Task: estimate the PBE result for Sn3Ag4Se5 in C2, monoclinic.
Answer: energy of formation -0.23 eV/atom